compound	symmetry	case	method	remark	result
Hf$_{2}$CSb	P6$_{3}$/mmc	-	rev-vdW-DF2	doubtful: it includes the strain energy of another functional's geometry	E$_{f}$ -0.8 eV/atom
PtNi2Sn4	R-3m	-	DFT-PBEsol	-	E$_{f}$ -0.4 eV/atom
InGa$_{3}$Al$_{2}$N$_{6}$	C222	neutral point defect In$_\text{Ga}$ (site 2 of 2), 24-atom cell, μ$_{i}$ = μ$_{i}$(pure element)	DFT (r2SCAN)	-	E$_{f}$ 1.5 eV
TiWCo$_{5}$RuAl$_{4}$	Pmmm	-	BEEF-vdW	doubtful: it includes the strain energy of another functional's geometry	alloy formation enthalpy from the Pmmm parent compounds TiWRu$_{6}$Al$_{4}$ and TiWCo$_{6}$Al$_{4}$ 21.80 meV per atom
Zn$_{8}$S$_{5}$SeTe$_{2}$	P3m1	neutral point defect Se$_\text{S}$ (site 2 of 5), 48-site supercell	DFT-PBEsol	-	mean outward NN displacement Δr around the defect 0.088 angstrom; largest host-atom relaxation distance 0.092 angstrom
B$_{5}$P$_{2}$AsSb$_{2}$	R3m	-	hybrid DFT (HSE06)	-	calculated largest gap near E$_{F}$ 0.998 eV; calculated HOMO-LUMO gap 0.998 eV
NbNiAl$_{2}$	I-4m2	-	hybrid DFT (HSE06)	-	calculated electronic band gap 0.0 eV
YMnC$_{2}$	P6$_{3}$/mmc	point defect Cl$_\text{C}$, 1 out of 16	hybrid DFT (HSE06)	-	DOS within ~0.4 eV of E$_{F}$ 0.173 states/eV per atom; spin polarization near E$_{F}$ -35.58 %; total spin moment per cell 26.73 μB; highest spin magnetic moment among all atomic sites 3.759 μB
tetragonal InTe	-	point defect P$_\text{Te}$, 1 out of 16	PET-OMat-S (machine-learned potential)	-	substitution energy E$_{sub}$ 1.3 eV
CaMgTi$_{2}$O$_{6}$	R3	neutral point defect V$_\text{Ca}$, 40-atom cell, μ$_{i}$ = μ$_{i}$(pure element)	hybrid DFT (HSE06)	-	E$_{f}$ 10.2 eV
(1 0 0)-oriented K$_{2}$PdS$_{2}$ surface	Pbam	slab thickness = 13.6 Å	DFT-PBEsol	-	E$_{vac}$ − E$_{VBM}$ 3.6 eV
Hf$_{2}$ZrTiS$_{8}$	P3m1	neutral point defect V$_\text{S}$ (site 2 of 8), 36-atom cell, μ$_{i}$ = μ$_{i}$(pure element)	rVV10	doubtful	E$_{f}$ 4.0 eV
Hf$_{8}$Au$_{2}$SiGeC$_{4}$	Imm2	-	DFT (LDA)	-	DOS within ~0.4 eV of E$_{F}$ 0.451 states/eV per atom
Ba$_{3}$TaSn$_{2}$O$_{9}$	P2/m	neutral point defect V$_\text{O}$ (site 4 of 4), 30-site supercell	DFT (r2SCAN)	-	mean outward NN displacement Δr around the defect -0.185 angstrom; largest host-atom relaxation distance 0.189 angstrom
Ti$_{2}$MoAl$_{5}$	P4/mmm	-	hybrid DFT (HSE06)	-	DOS within ~0.4 eV of E$_{F}$ 0.383 states/eV per atom
SrCaPb2Te4	P2/m	-	DFT-PBEsol	-	calculated largest gap near E$_{F}$ 1.416 eV; calculated HOMO-LUMO gap 1.416 eV
(10-10)-oriented YbAuIn surface	P-62m	slab thickness = 6.7 Å	PET-OMat-S (machine-learned potential)	-	surface formation energy 1.1 J/m^2
(11-20)-oriented ordered Cd$_{0.25}$Zn$_{0.75}$S surface	R3m	slab thickness = 9.6 Å	HISS	doubtful: it includes the strain energy of another functional's geometry	surface formation energy 0.4 J/m^2
SrCu$_{3}$Ge$_{2}$	C2/m	-	r2SCAN+D3(BJ)-ATM	-	calculated electronic band gap 0.0 eV
U$_{3}$FePt$_{2}$Ga$_{3}$	P-6	-	PET-OMat-S (machine-learned potential)	-	shear modulus (VRH average) 53.45 GPa; isotropic Young's modulus in the Voigt–Reuss–Hill (VRH) scheme 140.1 GPa; highest zone-center phonon frequency of the computed cell 215.8 cm-1; alloy formation enthalpy from the P-62m parent compounds UPtGa and UFeGa -26.12 meV per atom; Poisson's ratio (Voigt–Reuss–Hill average) 0.311; longitudinal sound speed in the polycrystalline material 3.769 km/s
(11-20)-oriented RbMgIrCl$_{6}$ surface	P312	slab thickness = 12.5 Å	hybrid DFT (HSE06)	-	average nearest-neighbor distance ⟨d$_{NN}$⟩ 2.429 angstrom; slab thickness between the outermost nuclei 12.29 angstrom; minimum nearest-neighbour distance 2.239 angstrom
Y$_{3}$PdAl$_{5}$	P-62m	-	MACE-MPA-0 (machine-learned potential)	-	shear modulus (VRH average) 54.20 GPa; isotropic Young's modulus in the Voigt–Reuss–Hill (VRH) scheme 133.6 GPa; C$_{11}$ 136.1 GPa; C$_{12}$ 45.64 GPa; C$_{13}$ 58.11 GPa; C$_{33}$ 155.4 GPa
Au$_{3}$Sb$_{2}$	P2$_{1}$/c	point defect Ag$_\text{Au}$ (6-fold site), 1 out of 18	DFT-PBEsol	-	unit cell dimension a 4.389 angstrom; cell length b 7.959 angstrom; lattice constant c 6.946 angstrom; ⟨d$_{NN}$⟩ (dopant site, 6-fold coordination) 2.715 angstrom; relative variation of the volume per atom -0.071 %
L10 AuCu	P4/mmm	Ge substituting for Au, 25% Ge	DFT-PBEsol	-	DOS within ~0.4 eV of E$_{F}$ 0.316 states/eV per atom
Nb8Ni	I4/mmm	-	PET-OMat-S (machine-learned potential)	-	volume per atom 18 Å³ per atom
ScGaO$_{3}$	C2/c	-	DFT-PBEsol	-	v$_{t}$ (polycrystal) 3.737 km/s; Θ$_{D}$ (elastic) 549.2 K
Cs$_{2}$K$_{2}$HgAs$_{2}$	R-3m	neutral point defect V$_\text{Hg}$, 28-atom cell, μ$_{i}$ = μ$_{i}$(pure element)	DFT (LDA)	doubtful: it includes the strain energy of another functional's geometry	E$_{f}$ 1.9 eV
BaPtPdAl$_{2}$	Cmme	-	DFT-PBEsol	doubtful: it relaxed to a cell whose proportions differ from the given one's by over 8%	E$_{f}$ -0.8 eV/atom
MoSi$_{2}$	-	(101)-oriented slab, around 12 Å in thickness	hybrid DFT (HSE06)	-	work function φ 5.1 eV
K4Au4SeS7	Imm2	-	hybrid DFT (HSE06)	-	alloy formation enthalpy from the P4/mbm parent compounds KAuSe$_{2}$ and KAuS$_{2}$ 2.299 meV per atom
CsK2Li3Se3O12	Imm2	-	DFT-PBEsol	-	relative permittivity ε$_{r}$ (electronic contribution, averaged over directions) 2.299; static refractive index n(0) averaged over directions 1.516
Zr$_{2}$AlSi$_{2}$	-	(100)-oriented slab, slab thickness of about 8 Å, indexed in the ordered cell, Al atoms nearest the surface replaced with Sn	DFT (r2SCAN)	-	work function φ 4.3 eV